First-principles data

crystal; space group; case; method; remark; result
Y₆As₅Bi; C2/m; -; HSE06; -; N(E) within ~0.4 eV of E_F 0.073 states/eV per atom
LaAu₂ZnAl₂; C2/m; Ga_{Au} center, 1 out of 8; r2SCAN; -; N(E) within ~0.4 eV of E_F 0.392 states/eV per atom
La3In3Ga; P-1; neutral In-on-Ga antisite, 28-atom cell; HSE06; -; N(E) within ~0.4 eV of E_F 0.657 states/eV per atom
Fe₆AlGe; P6̄m2; neutral Ge_{Fe} center (site 2 of 2), 24-atom simulation cell; r2SCAN+rVV10; -; "N(E) within ~0.4 eV of E_F 0.558 states/eV per atom; spin polarisation near the Fermi level -34.83 %; total spin magnetic moment of the cell 42.17 μB; largest local magnetic moment (spin contribution) 2.645 μB"
Fe2Ni3Al3; Amm2; -; MS-PBEl; -; "N(E) within ~0.4 eV of E_F 0.555 states/eV per atom; spin polarisation near the Fermi level -21.78 %; largest local magnetic moment (spin contribution) 2.637 μB"
Au₄In₄Sn₃Sb; P1; neutral Sb_{In} center (next to 4 Au, 3 In and 3 Sn), 36-atom simulation cell; r2SCAN; -; N(E) within ~0.4 eV of E_F 0.373 states/eV per atom
ordered Ge₁.₅Si₁.₅C₂; Imm2; In_{Ge} center (site 1 of 3), 1 out of 15; HSE06; -; N(E) within ~0.4 eV of E_F 0.083 states/eV per atom
La₈SbP₃Te₄; R3̄m; Se_{P} center, 1 out of 6; PBEsol; -; N(E) within ~0.4 eV of E_F 0.445 states/eV per atom
Ta₇Mo; Im3̄m; neutral V_{Ta} center (next to 2 Mo and 6 Ta), 32-atom simulation cell; r2SCAN; -; N(E) within ~0.4 eV of E_F 1.031 states/eV per atom
Sr₂NiCu₃Si₂; P3m1; neutral Si_{Cu} center (site 2 of 3), 32-atom simulation cell; r2SCAN+rVV10; -; N(E) within ~0.4 eV of E_F 0.384 states/eV per atom
niobium nitride; P6̄2m; -; HSE12s+SOC; -; N(E) within ~0.4 eV of E_F 0.107 states/eV per atom
Hf2MoRu; P4/mmm; -; r2SCAN; -; N(E) within ~0.4 eV of E_F 0.849 states/eV per atom
MoRu5; P-6m2; Ni substituting for Ru (site 4 of 6), 10% Ni; PBEsol; -; N(E) within ~0.4 eV of E_F 0.950 states/eV per atom
Ge₅Si₂C; Pm; Sb_{Ge} center (site 3 of 5), 1 out of 20; PBEsol; -; N(E) within ~0.4 eV of E_F 0.149 states/eV per atom
VHf₄TaC₆; P1; -; mBEEF; -; N(E) within ~0.4 eV of E_F 0.305 states/eV per atom
Zr₅Ge₃; P6₃/mcm; -; r2SCAN; -; N(E) within ~0.4 eV of E_F 0.478 states/eV per atom
ZrCo₃Ni₃Ge₆; P31m; -; r2SCAN+rVV10; -; N(E) within ~0.4 eV of E_F 0.589 states/eV per atom
WC-type tantalum nitride; -; F_{N} center, 1 out of 18; PBEsol; -; N(E) within ~0.4 eV of E_F 0.153 states/eV per atom
Sc₄Au₂AgGa; R3̄m; -; r2SCAN+D3(BJ)-ATM+SOC; -; N(E) within ~0.4 eV of E_F 0.718 states/eV per atom
Ge₅SiC; Imm2; In_{Ge} center (site 7 of 10), 10% In-doped; LDA; doubtful; N(E) within ~0.4 eV of E_F 0.168 states/eV per atom
ordered MgIn₄.₅Ga₀.₅; P4/mmm; neutral V_{In} center (site 3 of 4), 24-atom simulation cell; r2SCAN; -; N(E) within ~0.4 eV of E_F 0.408 states/eV per atom
Y3Ru3Ga8; C2/m; -; r2SCAN+SOC; -; N(E) within ~0.4 eV of E_F 0.491 states/eV per atom
Mg₄RhAu₂Ag; R3̄m; neutral Rh_{Mg} center (next to 3 Ag, 4 Au, 6 Mg and 1 Rh), 32-atom simulation cell; r2SCAN; -; N(E) within ~0.4 eV of E_F 0.373 states/eV per atom
Zr₂ZnGa₃; R3̄m; neutral V_{Zr} center, 24-atom simulation cell; HSEsol+SOC; -; N(E) within ~0.4 eV of E_F 0.340 states/eV per atom
Ti6Pt7Al16; Fm-3m; Au substituting for Pt (site 1 of 2), 1 in 7; HISS; -; N(E) within ~0.4 eV of E_F 0.201 states/eV per atom
β-molybdenum digermanide; -; Sn_{Ge} center, 1 out of 18; r2SCAN+SOC; -; N(E) within ~0.4 eV of E_F 0.204 states/eV per atom
Mg3Y3PtPd2; P31m; Ag substituting for Mg, 1 in 9; r2SCAN; -; N(E) within ~0.4 eV of E_F 0.668 states/eV per atom
Cu₂SiTe₃; Cm; neutral Cu_{Si} center, 30-atom simulation cell; r2SCAN; -; N(E) within ~0.4 eV of E_F 0.327 states/eV per atom
MoRuRhCo; Pm; neutral Mo vacancy (site 2 of 2), 32-atom cell; vdW-DF2; -; "N(E) within ~0.4 eV of E_F 1.003 states/eV per atom; spin polarisation near the Fermi level -8.39 %; total spin magnetic moment of the cell 5.389 μB; largest local magnetic moment (spin contribution) 1.127 μB"
La₂Rh₄AuAs₃; P4̄m2; -; r2SCAN+SOC; doubtful: the average over energy may be far from the value at the Fermi level itself, and can even change the other way; N(E) within ~0.4 eV of E_F 0.560 states/eV per atom
AuAsTe; P-1; -; PBEsol; -; N(E) within ~0.4 eV of E_F 0.363 states/eV per atom
Ti2TaNbC2; P3m1; Hf substituting for Ta (site 1 of 2), 25% Hf; r2SCAN+D3(BJ)+SOC; -; N(E) within ~0.4 eV of E_F 0.692 states/eV per atom